Calculated properties

crystal	symmetry	system	theory	remark	ΔE_f [eV]
intermetallic PtAuBi2	R-3m, no. 166	point defect V_Bi (q = 0), 28-atom cell, from the pure elements	MS1	doubtful: it includes the strain energy of another functional's geometry	1.7
SrPt2O6 (strontium platinum oxide)	P-31m, no. 162	point defect V_Pt (q = 0), 27-atom cell, from the pure elements	PBEsol	-	6.2
Se3Sn3Te	P2_1/m, no. 11	point defect V_Se (q = 0) (4-fold site), 28-atom cell, from the pure elements	PBEsol	-	1.0
AtBa2FO	C2/m, no. 12	point defect V_F (q = 0), 30-atom cell, from the pure elements	PBEsol	-	6.1